Calculated properties

An H atom (of a hydroxyl; nearest O at 0.975 and 1.99 Å; its O has Ga at 2.01 Å (which has 4 O), Zn at 2.09 Å (5 O), In at 2.23 Å (5 O)) at an O vacancy holding two H (charge +2; as one H on metal and a hydroxyl; the missing O was bonded to 2 In, 1 Ga and 1 Zn; nearest metals Ga at 1.7 Å, Zn at 2.2 Å, In at 2.3 Å, In at 2.3 Å and In at 3.7 Å) in amorphous InGaZnO4 (cooled at 270 K/ps) was studied in r2SCAN (remark: such values missed their lab check, which had only other elements; a learned potential made the glass), where its quadrupole coupling C_Q of ²H equals 0.267 MHz and its field-gradient asymmetry η equals 0.00. An H atom (neighbours In at 1.92 Å (which has 5 O), In at 2.01 Å (5 O); nearest O at 2.63 and 2.76 Å) at an O vacancy holding two H (charge +2; as one H on metal and a hydroxyl; the missing O was bonded to 2 In and 2 Zn; nearest metals In at 2.2 Å, In at 2.6 Å, Zn at 2.7 Å, Zn at 3.0 Å and In at 3.8 Å) in amorphous oxide with a metal composition of In:Ga:Zn = 2:1:2 was studied in HSE06 on r2SCAN geometries (remark: such values missed their lab check, which had only other elements; a learned potential made the glass; the structure isn't a minimum in HSE06; the sign means little, as η is near 1), where its quadrupole coupling C_Q of ²H equals 0.031 MHz and its field-gradient asymmetry η equals 0.97. Within LAK on r2SCAN geometries, an H atom (neighbours Ga at 1.56 Å (which has 3 O), Ga at 2.04 Å (3 O); nearest O at 2.55 and 2.56 Å) at an O vacancy holding one H (charge -1; as H on metal; the missing O was bonded to 3 Ga; nearest metals Ga at 1.5 Å, Ga at 1.7 Å, Ga at 2.2 Å, Ga at 2.9 Å and Ga at 3.4 Å) in amorphous Ga2O3 (remark: such values missed their lab check, which had only other elements; a learned potential made the glass; metals trap two of the electrons, and in HSE06 such forms are almost never as stable as charge +1; includes a lasting rearrangement of the glass) is found to have a quadrupole coupling C_Q of ²H of 0.083 MHz and a field-gradient asymmetry η of 0.16. Within HSE06 on r2SCAN geometries, an H atom (of a hydroxyl; nearest O at 0.976 and 1.95 Å; its O has Ga at 1.89 Å (which has 4 O), Zn at 2.05 Å (3 O), Zn at 2.26 Å (5 O)) at interstitial H (charge -1; as a hydroxyl; nearest metals Zn at 2.4 Å, Zn at 2.5 Å, Ga at 2.5 Å, Ga at 2.8 Å and In at 3.2 Å) in amorphous oxide with a metal composition of In:Ga:Zn = 1:1:4 (remark: such values missed their lab check, which had only other elements; a learned potential made the glass; it may ionize in a larger cell; metals trap two of the electrons, and in HSE06 such forms are almost never as stable as charge +1; includes a lasting rearrangement of the glass) is found to have a quadrupole coupling C_Q of ²H of 0.266 MHz and a field-gradient asymmetry η of 0.02. Within r2SCAN, an H atom (neighbours Zn at 1.69 Å (which has 3 O), In at 1.90 Å (4 O); nearest O at 2.60 and 2.60 Å) at interstitial H (charge -1; as H on metal; nearest metals Zn at 1.7 Å, In at 1.9 Å, Ga at 2.9 Å, Zn at 3.4 Å and Zn at 3.5 Å) in amorphous oxide with a metal composition of In:Ga:Zn = 1:1:2 (remark: such values missed their lab check, which had only other elements; a learned potential made the glass; usually not the lowest form at this charge; the sign means little, as η is near 1) is found to have a quadrupole coupling C_Q of ²H of 0.040 MHz and a field-gradient asymmetry η of 0.91. Within LAK on r2SCAN geometries, an H atom (neighbours Zn at 1.93 Å (which has 3 O), In at 1.94 Å (4 O); nearest O at 2.74 and 2.81 Å) at an O vacancy holding one H (charge +1; as H on metal; the missing O was bonded to 2 In and 2 Zn; nearest metals Zn at 2.0 Å, In at 2.1 Å, In at 2.4 Å, Zn at 2.6 Å and Zn at 3.1 Å) in amorphous oxide with a metal composition of In:Ga:Zn = 3:1:1 (remark: such values missed their lab check, which had only other elements; a learned potential made the glass; the sign means little, as η is near 1) is found to have a quadrupole coupling C_Q of ²H of 0.030 MHz and a field-gradient asymmetry η of 0.94. Within LAK on r2SCAN geometries, an H atom (of a hydroxyl; nearest O at 0.971 and 2.17 Å; its O has Zn at 1.99 Å (which has 4 O), In at 2.16 Å (6 O), In at 2.51 Å (6 O)) at interstitial H (charge +1; as a hydroxyl; nearest metals Zn at 2.3 Å, In at 2.5 Å, Zn at 2.6 Å, In at 2.6 Å and In at 2.8 Å) in amorphous oxide with a metal composition of In:Ga:Zn = 2:2:1 (remark: such values missed their lab check, which had only other elements; a learned potential made the glass) is found to have a quadrupole coupling C_Q of ²H of 0.277 MHz and a field-gradient asymmetry η of 0.06. Within r2SCAN, an H atom (neighbours In at 1.71 Å (which has 3 O), In at 1.98 Å (5 O); nearest O at 2.24 and 2.87 Å) at interstitial H (charge -1; as H on metal; nearest metals In at 1.7 Å, In at 2.0 Å, Ga at 3.2 Å, Ga at 3.5 Å and In at 3.5 Å) in amorphous In-Ga-O with In:Ga = 1:1 (remark: such values missed their lab check, which had only other elements; a learned potential made the glass; usually not the lowest form at this charge; includes a lasting rearrangement of the glass) is found to have a quadrupole coupling C_Q of ²H of 0.072 MHz and a field-gradient asymmetry η of 0.30. Within HSE06 on r2SCAN geometries, an H atom (neighbours In at 1.74 Å (which has 4 O); nearest O at 2.53 and 2.82 Å) at interstitial H (charge -1; as H on metal; nearest metals In at 1.7 Å, Ga at 2.9 Å, In at 3.0 Å, In at 3.4 Å and In at 3.4 Å) in amorphous In-Ga-Zn oxide (In:Ga:Zn = 3:1:2) (remark: such values missed their lab check, which had only other elements; a learned potential made the glass; usually not the lowest form at this charge) is found to have a quadrupole coupling C_Q of ²H of 0.060 MHz and a field-gradient asymmetry η of 0.06. An H atom (of a hydroxyl; nearest O at 1.020 and 1.54 Å; its O has Zn at 1.94 Å (which has 4 O), Zn at 2.03 Å (5 O), Zn at 2.07 Å (4 O)) at interstitial H (charge +1; as a hydroxyl; nearest metals Zn at 2.2 Å, Zn at 2.4 Å, Zn at 2.4 Å, Ga at 2.6 Å and Zn at 2.8 Å) in amorphous oxide with a metal composition of In:Ga:Zn = 1:3:6 was studied in HSE06 on r2SCAN geometries (remark: such values missed their lab check, which had only other elements; a learned potential made the glass; includes a lasting rearrangement of the glass), where its quadrupole coupling C_Q of ²H equals 0.150 MHz and its field-gradient asymmetry η equals 0.06. An H atom (neighbours Zn at 1.71 Å (which has 3 O), Zn at 1.75 Å (3 O); nearest O at 2.94 and 3.08 Å) at an O vacancy holding one H (charge +1; as H on metal; the missing O was bonded to 4 Zn; nearest metals Zn at 1.8 Å, Zn at 2.0 Å, Zn at 2.5 Å, Zn at 3.0 Å and Ga at 3.0 Å) in amorphous Ga-Zn-O with Ga:Zn = 1:2 was studied in r2SCAN (remark: such values missed their lab check, which had only other elements; a learned potential made the glass), where its quadrupole coupling C_Q of ²H equals 0.058 MHz and its field-gradient asymmetry η equals 0.25. An H atom (of a hydroxyl; nearest O at 0.994 and 1.58 Å; its O has Ga at 1.86 Å (which has 4 O), Zn at 1.93 Å (4 O)) at interstitial H (charge -1; as a hydroxyl; nearest metals Ga at 2.4 Å, Zn at 2.6 Å, In at 2.8 Å, In at 2.9 Å and Ga at 3.2 Å) in amorphous oxide with a metal composition of In:Ga:Zn = 1:4:1 was studied in r2SCAN (remark: such values missed their lab check, which had only other elements; a learned potential made the glass; metals trap two of the electrons, and in HSE06 such forms are almost never as stable as charge +1), where its quadrupole coupling C_Q of ²H equals 0.200 MHz and its field-gradient asymmetry η equals 0.10. Within HSE06 on r2SCAN geometries, an H atom (neighbours Ga at 1.64 Å (which has 3 O), In at 2.25 Å (5 O); nearest O at 2.69 and 2.70 Å) at an O vacancy holding one H (charge -1; as H on metal; the missing O was bonded to 3 In and 1 Ga; nearest metals Ga at 1.6 Å, In at 2.3 Å, In at 2.6 Å, In at 3.0 Å and In at 3.6 Å) in amorphous In-Ga oxide (In:Ga = 3:1) (remark: such values missed their lab check, which had only other elements; a learned potential made the glass; it may ionize in a larger cell; metals trap two of the electrons, and in HSE06 such forms are almost never as stable as charge +1) is found to have a quadrupole coupling C_Q of ²H of 0.060 MHz and a field-gradient asymmetry η of 0.35. Within HSE06 on r2SCAN geometries, an H atom (neighbours Zn at 1.70 Å (which has 3 O), Ga at 1.99 Å (2 O), In at 2.14 Å (5 O); nearest O at 2.69 and 2.88 Å) at an O vacancy holding one H (charge -1; as H on metal; the missing O was bonded to 1 In, 1 Ga and 1 Zn; nearest metals Zn at 1.9 Å, In at 2.2 Å, Ga at 2.4 Å, Ga at 3.0 Å and Ga at 3.4 Å) in amorphous oxide with a metal composition of In:Ga:Zn = 2:1:1 (remark: such values missed their lab check, which had only other elements; a learned potential made the glass; metals trap two of the electrons, and in HSE06 such forms are almost never as stable as charge +1; includes a lasting rearrangement of the glass) is found to have a quadrupole coupling C_Q of ²H of 0.039 MHz and a field-gradient asymmetry η of 0.83. Within r2SCAN, an H atom (of a hydroxyl; nearest O at 0.999 and 1.73 Å; its O has Ga at 1.91 Å (which has 4 O), Ga at 1.97 Å (5 O)) at interstitial H (charge +1; as a hydroxyl; nearest metals Ga at 2.3 Å, Ga at 2.4 Å, Ga at 2.5 Å, In at 3.1 Å and In at 3.2 Å) in amorphous In-Ga-O with In:Ga = 1:5 (remark: such values missed their lab check, which had only other elements; a learned potential made the glass) is found to have a quadrupole coupling C_Q of ²H of 0.197 MHz and a field-gradient asymmetry η of 0.07. An H atom (of a hydroxyl; nearest O at 0.967 and 2.48 Å; its O has Zn at 1.94 Å (which has 4 O), Zn at 2.08 Å (4 O), Zn at 2.12 Å (4 O)) at interstitial H (charge +1; as a hydroxyl; nearest metals Zn at 2.4 Å, Zn at 2.6 Å, Zn at 2.6 Å, Zn at 2.6 Å and Zn at 2.7 Å) in amorphous Ga-Zn-O with Ga:Zn = 1:5 was studied in r2SCAN (remark: such values missed their lab check, which had only other elements; a learned potential made the glass), where its quadrupole coupling C_Q of ²H equals 0.298 MHz and its field-gradient asymmetry η equals 0.04. An H atom (neighbours In at 1.85 Å (which has 4 O), Ga at 1.87 Å (5 O); nearest O at 2.51 and 2.56 Å) at an O vacancy holding one H (charge +1; as H on metal; the missing O was bonded to 2 In and 2 Ga; nearest metals Ga at 1.8 Å, Ga at 2.2 Å, In at 2.3 Å, In at 2.7 Å and Ga at 3.5 Å) in amorphous In-Ga-O with In:Ga = 1:2 was studied in HSE06 on r2SCAN geometries (remark: such values missed their lab check, which had only other elements; a learned potential made the glass; includes a lasting rearrangement of the glass), where its quadrupole coupling C_Q of ²H equals 0.057 MHz and its field-gradient asymmetry η equals 0.32. An H atom (of a hydroxyl; nearest O at 0.994 and 1.71 Å; its O has Zn at 2.09 Å (which has 5 O), In at 2.18 Å (6 O), In at 2.34 Å (6 O)) at interstitial H (charge +1; as a hydroxyl; nearest metals Zn at 2.3 Å, In at 2.6 Å, In at 2.6 Å, Zn at 2.6 Å and In at 3.0 Å) in amorphous oxide with a metal composition of In:Ga:Zn = 4:2:3 was studied in r2SCAN (remark: such values missed their lab check, which had only other elements; a learned potential made the glass; the structure isn't a minimum in HSE06; includes a lasting rearrangement of the glass), where its quadrupole coupling C_Q of ²H equals 0.208 MHz and its field-gradient asymmetry η equals 0.06. An H atom (of a hydroxyl; nearest O at 0.976 and 2.03 Å; its O has Zn at 2.09 Å (which has 4 O), Zn at 2.13 Å (5 O), In at 2.19 Å (6 O)) at interstitial H (charge -1; as a hydroxyl; nearest metals Zn at 2.3 Å, Zn at 2.5 Å, Zn at 2.6 Å, In at 2.7 Å and Zn at 3.0 Å) in amorphous In-Zn-O with In:Zn = 1:3 was studied in r2SCAN (remark: such values missed their lab check, which had only other elements; a learned potential made the glass; it may ionize in a larger cell; metals trap two of the electrons, and in HSE06 such forms are almost never as stable as charge +1), where its quadrupole coupling C_Q of ²H equals 0.269 MHz and its field-gradient asymmetry η equals 0.04. Within HSE06 on r2SCAN geometries, an H atom (neighbours In at 1.89 Å (which has 4 O), In at 1.91 Å (5 O); nearest O at 2.80 and 2.92 Å) at an O vacancy holding one H (charge +1; as H on metal; the missing O was bonded to 3 In; nearest metals In at 1.9 Å, In at 2.0 Å, In at 2.9 Å, In at 3.6 Å and In at 3.7 Å) in amorphous-phase In2O3 (remark: such values missed their lab check, which had only other elements; a learned potential made the glass) is found to have a quadrupole coupling C_Q of ²H of 0.067 MHz and a field-gradient asymmetry η of 0.15. An H atom (of a hydroxyl; nearest O at 0.985 and 1.75 Å; its O has In at 2.15 Å (which has 6 O), In at 2.19 Å (5 O), Zn at 2.42 Å (5 O)) at interstitial H (charge +1; as a hydroxyl; nearest metals In at 2.4 Å, In at 2.6 Å, Ga at 2.6 Å, Ga at 2.6 Å and Zn at 2.7 Å) in amorphous oxide with a metal composition of In:Ga:Zn = 3:2:1 was studied in r2SCAN (remark: such values missed their lab check, which had only other elements; a learned potential made the glass), where its quadrupole coupling C_Q of ²H equals 0.232 MHz and its field-gradient asymmetry η equals 0.07. Within HSE06 on r2SCAN geometries, an H atom (of a hydroxyl; nearest O at 1.001 and 1.71 Å; its O has Ga at 1.96 Å (which has 4 O), In at 2.27 Å (6 O), In at 2.30 Å (6 O)) at interstitial H (charge +1; as a hydroxyl; nearest metals Zn at 2.4 Å, In at 2.6 Å, Ga at 2.6 Å, In at 2.8 Å and In at 3.1 Å) in amorphous oxide with a metal composition of In:Ga:Zn = 5:1:3 (remark: such values missed their lab check, which had only other elements; a learned potential made the glass) is found to have a quadrupole coupling C_Q of ²H of 0.190 MHz and a field-gradient asymmetry η of 0.08. An H atom (neighbours Zn at 1.63 Å (which has 3 O), Ga at 1.77 Å (5 O); nearest O at 2.52 and 2.61 Å) at an O vacancy holding one H (charge -1; as H on metal; the missing O was bonded to 1 In, 1 Ga and 2 Zn; nearest metals Ga at 1.5 Å, Zn at 1.9 Å, Zn at 2.6 Å, In at 2.7 Å and Ga at 3.6 Å) in amorphous oxide with a metal composition of In:Ga:Zn = 1:3:2 was studied in HSE06 on r2SCAN geometries (remark: such values missed their lab check, which had only other elements; a learned potential made the glass; it may ionize in a larger cell; metals trap two of the electrons, and in HSE06 such forms are almost never as stable as charge +1), where its quadrupole coupling C_Q of ²H equals 0.072 MHz and its field-gradient asymmetry η equals 0.26. Within r2SCAN, an H atom (neighbours In at 1.85 Å (which has 4 O), In at 1.97 Å (3 O); nearest O at 2.43 and 2.56 Å) at an O vacancy holding one H (charge -1; as H on metal; the missing O was bonded to 3 In; nearest metals In at 1.5 Å, In at 2.1 Å, In at 2.4 Å, Zn at 2.4 Å and In at 3.6 Å) in amorphous In-Zn-O with In:Zn = 2:1 (remark: such values missed their lab check, which had only other elements; a learned potential made the glass; it may ionize in a larger cell; metals trap two of the electrons, and in HSE06 such forms are almost never as stable as charge +1; includes a lasting rearrangement of the glass) is found to have a quadrupole coupling C_Q of ²H of 0.053 MHz and a field-gradient asymmetry η of 0.31. Within r2SCAN, an H atom (neighbours Zn at 1.69 Å (which has 3 O), Zn at 1.71 Å (3 O); nearest O at 2.89 and 2.91 Å) at an O vacancy holding one H (charge -1; as H on metal; the missing O was bonded to 1 Ga and 3 Zn; nearest metals Zn at 1.7 Å, Zn at 1.8 Å, Zn at 2.3 Å, Ga at 2.8 Å and In at 3.5 Å) in amorphous oxide with a metal composition of In:Ga:Zn = 1:2:1 (remark: such values missed their lab check, which had only other elements; a learned potential made the glass; metals trap two of the electrons, and in HSE06 such forms are almost never as stable as charge +1) is found to have a quadrupole coupling C_Q of ²H of 0.053 MHz and a field-gradient asymmetry η of 0.53. An H atom (neighbours In at 1.83 Å (which has 4 O), Zn at 2.11 Å (4 O); nearest O at 2.58 and 2.59 Å) at interstitial H (charge -1; as H on metal; nearest metals In at 1.8 Å, Zn at 2.1 Å, In at 2.6 Å, Zn at 2.8 Å and In at 3.0 Å) in amorphous oxide with a metal composition of In:Ga:Zn = 4:1:1 was studied in HSE06 on r2SCAN geometries (remark: such values missed their lab check, which had only other elements; a learned potential made the glass; usually not the lowest form at this charge), where its quadrupole coupling C_Q of ²H equals 0.051 MHz and its field-gradient asymmetry η equals 0.13. Within HSE06 on r2SCAN geometries, an H atom (of a hydroxyl; nearest O at 1.014 and 1.52 Å; its O has Zn at 1.98 Å (which has 4 O), In at 2.16 Å (5 O), Zn at 2.33 Å (4 O)) at an O vacancy holding two H (charge +2; as one H on metal and a hydroxyl; the missing O was bonded to 1 In and 2 Zn; nearest metals Zn at 1.9 Å, In at 2.2 Å, Zn at 2.4 Å, In at 3.1 Å and Zn at 3.6 Å) in amorphous oxide with a metal composition of In:Ga:Zn = 2:1:3 (remark: such values missed their lab check, which had only other elements; a learned potential made the glass) is found to have a quadrupole coupling C_Q of ²H of 0.155 MHz and a field-gradient asymmetry η of 0.09.